Simulation summary

formula	symmetry	case	theory	result
FeCoMn₂	F4̄3m	-	PBEsol	density of states N(E) averaged over approximately E_F ± 0.2 eV 1.112 states/eV per atom; ⟨v_F⟩ 1.744 10⁵ m/s; spin polarization near E_F 64.13 %; largest atomic spin magnetic moment 2.578 μ_B
NbMo₃	Cmmm	-	WC	density of states N(E) averaged over approximately E_F ± 0.2 eV 0.502 states/eV per atom; ⟨v_F⟩ 7.163 10⁵ m/s
AgInV2O6	P4/mmm	-	PBE	density of states N(E) averaged over approximately E_F ± 0.2 eV 0.366 states/eV per atom; spin polarization near E_F -2.62 %
CuO	-	2D sheet	PBE	density of states N(E) averaged over approximately E_F ± 0.2 eV 0.580 states/eV per atom